Computed values

Q: What does DFT (PBEsol) give for the band of the bend of OH bonded to Si (one mode per cell) at the reacting site after the step O-HfCl3* + H2O → O-HfCl2(OH)* + HCl (earlier: HfCl4 binds at O-H and loses Cl as HCl) on α-cristobalite SiO2(101) with 4.9 single silanols per nm² (1.6 nm² cell) (remark: such values missed their lab check in r2SCAN+rVV10; the product may have lower forms)?
A: The harmonic frequency is 869 cm^-1.